## α-quartz SiO$_2$(10$\bar{1}$0) with 7.6 × 10¹⁴ vicinal silanols cm⁻², etch step (*O)3Si(OH) + HF(g) + NH3(g) → (*O)3SiF + H2O(g) + NH3(g) (HF replacing OH, with NH3 as the proton's relay), periodic slab with a lateral area of 1.31 nm²
HSE06-D3(BJ)//r2SCAN+rVV10 results
remark: r2SCAN+rVV10 missed its lab check on barriers; a higher saddle may lie on the way; a proton is already shared or passed in the adsorbed state; the saddle covers only a later part of the step
E$_{act}$ (adsorbed reactants → TS): 1.28 eV
ΔE$_{overall}$ (maximum of later-state minus earlier-state energy, incl. desorption): 1.78 eV

## m-HfO$_2$, nickel incorporated on the hafnium sublattice (Ni$_\text{Hf}$), defect conc. 1E20/cm3, q = -2, 2 unpaired e⁻, directional avg., excl. free-carrier scattering
PBEsol (partly with r2SCAN force constants) + T-matrix and Boltzmann transport results
remark: the same calculation in r2SCAN missed its lab check on dopants that give free carriers; the defect's scattering is probably a little low; leaves out scattering by the defect's spin or reorientation; the host's anharmonic force constants fit less well than usual
lattice thermal conductivity reduction at 300 K: 19 %
additional thermal resistivity at 300 K: 17 m K/kW